DFT results

rev-vdW-DF2 run on the reaction Ir(cod)* + O* → Ir(cyclo[CCH2CH2CHCHCH2CH2CH])* + OH* on Ir(111), cod: 1,5-cyclooctadiene finished: C-H distance in the transition state (breaking bond) = 1.53 Å, H-O distance in the transition state (forming bond) = 1.09 Å, magnitude of the transition state's imaginary frequency (rigid slab) = 477 cm-1, net Bader charge on the adsorbate in the transition state = -0.13 e, zero-point correction to the forward barrier = -0.16 eV
rev-vdW-DF2 run on reaction Ru(C6H6)(chd)* → Ru(cyclo[CCHCHCHCHCH])(chd)* + H* on Ru(0001), chd: 1,3-cyclohexadiene finished: C-H distance in the transition state (breaking bond) = 1.52 Å, magnitude of the transition state's imaginary frequency (rigid slab) = 812 cm-1, net Bader charge on the adsorbate in the transition state = -0.14 e, zero-point correction to the forward barrier = -0.13 eV
rev-vdW-DF2 run on elementary step cyclo[CH₂CH₂CHCHCH]* → c-C5H6* + H* on TiN(100) (N/Ti termination) finished: C-H distance in the transition state (breaking bond) = 1.94 Å, magnitude of the transition state's imaginary frequency (rigid slab) = 287 cm-1, net Bader charge on the adsorbate in the transition state = -0.51 e, zero-point correction to the forward barrier = -0.15 eV
rev-vdW-DF2 run on the reaction CH3NCH2* → CH3NCH* + H* on Si/Ti-terminated Ti5Si3(0001) (remark: the program warned about an electronic state) finished: C-H distance in the transition state (breaking bond) = 1.68 Å, magnitude of the transition state's imaginary frequency (rigid slab) = 784 cm-1, net Bader charge on the adsorbate in the transition state = -1.51 e, zero-point correction to the forward barrier = -0.12 eV
rev-vdW-DF2 run on CH₃CHCH₂* → CH₃CHCH* + H* on Cu(111) finished: C-H distance in the transition state (breaking bond) = 1.73 Å, magnitude of the transition state's imaginary frequency (rigid slab) = 1060 cm-1, net Bader charge on the adsorbate in the transition state = -0.28 e, zero-point correction to the forward barrier = -0.20 eV
rev-vdW-DF2 run on the reaction CH2C(O)O* + O* → CHC(O)O* + OH* on Mo(321) finished: C-H distance in the transition state (breaking bond) = 1.54 Å, H-O distance in the transition state (forming bond) = 1.24 Å, magnitude of the transition state's imaginary frequency (rigid slab) = 1469 cm-1, net Bader charge on the adsorbate in the transition state = -2.36 e, zero-point correction to the forward barrier = -0.12 eV
rev-vdW-DF2 run on CH₂CC* → CHCC* + H* on Rh(211) finished: C-H distance in the transition state (breaking bond) = 1.55 Å, magnitude of the transition state's imaginary frequency (rigid slab) = 794 cm-1, net Bader charge on the adsorbate in the transition state = -0.53 e, zero-point correction to the forward barrier = -0.17 eV
rev-vdW-DF2 run on the reaction CH3CNHCH3* → CH3CNHCH2* + H* on Ni/Si-terminated NiSi(111) finished: C-H distance in the transition state (breaking bond) = 1.62 Å, magnitude of the transition state's imaginary frequency (rigid slab) = 923 cm-1, net Bader charge on the adsorbate in the transition state = -1.49 e, zero-point correction to the forward barrier = -0.17 eV
rev-vdW-DF2 run on reaction TaCp2* → Ta(cyclo[CCHCHCHCH])(Cp)* + H* on Si-terminated TaSi2(10-12) (remark: the surface itself rearranges) finished: C-H distance in the transition state (breaking bond) = 1.45 Å, magnitude of the transition state's imaginary frequency (rigid slab) = 954 cm-1, net Bader charge on the adsorbate in the transition state = 0.06 e, zero-point correction to the forward barrier = -0.11 eV
rev-vdW-DF2 run on the reaction CH3CHCH* → CH3CCH* + H* on Ru/Si-terminated CsCl-type RuSi(110) finished: C-H distance in the transition state (breaking bond) = 1.60 Å, magnitude of the transition state's imaginary frequency (rigid slab) = 613 cm-1, net Bader charge on the adsorbate in the transition state = -0.94 e, zero-point correction to the forward barrier = -0.12 eV
rev-vdW-DF2 run on elementary step CH₃C(CH₂)NCHC* + * → CH₃C(CH)NCHC* + H* on CoSi₂(111) with Si termination finished: C-H distance in the transition state (breaking bond) = 1.67 Å, magnitude of the transition state's imaginary frequency (rigid slab) = 536 cm-1, net Bader charge on the adsorbate in the transition state = -2.17 e, zero-point correction to the forward barrier = -0.11 eV
rev-vdW-DF2 run on surface reaction cyclo[CH₂CH₂CH₂CH₂CHCH]* → cyclo[CH₂CH₂CH₂CHCHCH]* + H* over the Al-terminated (110) plane of Al₃Ti finished: C-H distance in the transition state (breaking bond) = 1.52 Å, magnitude of the transition state's imaginary frequency (rigid slab) = 1121 cm-1, net Bader charge on the adsorbate in the transition state = -0.94 e, zero-point correction to the forward barrier = -0.19 eV
rev-vdW-DF2 run on reaction MeCpH* → (MeCp)* + H* on Sc/Si-terminated ScSi(010) (axes c < a < b), MeCpH: 1-methylcyclopentadiene finished: C-H distance in the transition state (breaking bond) = 1.39 Å, magnitude of the transition state's imaginary frequency (rigid slab) = 782 cm-1, net Bader charge on the adsorbate in the transition state = -0.89 e, zero-point correction to the forward barrier = -0.09 eV
rev-vdW-DF2 run on reaction (Cp)* → cyclo[CCHCHCHCH]* + H* on Si-terminated tetragonal MoSi2(112) finished: C-H distance in the transition state (breaking bond) = 1.54 Å, magnitude of the transition state's imaginary frequency (rigid slab) = 1172 cm-1, net Bader charge on the adsorbate in the transition state = -1.23 e, zero-point correction to the forward barrier = -0.19 eV
rev-vdW-DF2 run on reaction Ti(CH3)2Cp2* → Ti(cyclo[CCHCHCHCH])(CH3)2(Cp)* + H* on Si-terminated TiSi(210) (axes b < c < a) finished: C-H distance in the transition state (breaking bond) = 1.53 Å, magnitude of the transition state's imaginary frequency (rigid slab) = 469 cm-1, net Bader charge on the adsorbate in the transition state = -0.75 e, zero-point correction to the forward barrier = -0.19 eV
rev-vdW-DF2 run on the reaction cyclo[CCHCH2CHCHCHCHCH]* → cyclo[CCCH2CHCHCHCHCH]* + H* on Si-terminated IrSi(011) (axes b < a < c) finished: C-H distance in the transition state (breaking bond) = 1.50 Å, magnitude of the transition state's imaginary frequency (rigid slab) = 840 cm-1, net Bader charge on the adsorbate in the transition state = -1.24 e, zero-point correction to the forward barrier = -0.14 eV
rev-vdW-DF2 run on the reaction CH3CH(CH3)NCCH3* → CH3C(CH3)NCCH3* + H* on Al-terminated θ-CuAl2(001) finished: C-H distance in the transition state (breaking bond) = 1.66 Å, magnitude of the transition state's imaginary frequency (rigid slab) = 681 cm-1, net Bader charge on the adsorbate in the transition state = -2.17 e, zero-point correction to the forward barrier = -0.17 eV
rev-vdW-DF2 run on splitting of adsorbed CH₃CH into adsorbed CH₃C and one hydrogen adatom on the nitrogen-terminated (10-11) plane of epsilon-phase TaN finished: C-H distance in the transition state (breaking bond) = 1.62 Å, magnitude of the transition state's imaginary frequency (rigid slab) = 767 cm-1, net Bader charge on the adsorbate in the transition state = -1.14 e, zero-point correction to the forward barrier = -0.12 eV
rev-vdW-DF2 run on CHCHCCHC* → CCHCCHC* + H* on Ni(111) finished: C-H distance in the transition state (breaking bond) = 1.80 Å, magnitude of the transition state's imaginary frequency (rigid slab) = 719 cm-1, net Bader charge on the adsorbate in the transition state = -1.10 e, zero-point correction to the forward barrier = -0.13 eV
rev-vdW-DF2 run on decomposition CH₃CH* → CH₃C* + H* over Al-terminated γ-TiAl(110) finished: C-H distance in the transition state (breaking bond) = 1.65 Å, magnitude of the transition state's imaginary frequency (rigid slab) = 925 cm-1, net Bader charge on the adsorbate in the transition state = -1.99 e, zero-point correction to the forward barrier = -0.15 eV
rev-vdW-DF2 run on reaction CH3C(CH2)CH2* → tmm* + H* on Si-terminated tetragonal WSi2(112), tmm: trimethylenemethane finished: C-H distance in the transition state (breaking bond) = 1.46 Å, magnitude of the transition state's imaginary frequency (rigid slab) = 1007 cm-1, net Bader charge on the adsorbate in the transition state = -1.24 e, zero-point correction to the forward barrier = -0.15 eV
rev-vdW-DF2 run on surface reaction CH₃NHCHCH₂_ads → CH₃NHCCH₂_ads + H_ads on CoSi(100), Co/Si termination finished: C-H distance in the transition state (breaking bond) = 1.53 Å, magnitude of the transition state's imaginary frequency (rigid slab) = 714 cm-1, net Bader charge on the adsorbate in the transition state = -0.39 e, zero-point correction to the forward barrier = -0.18 eV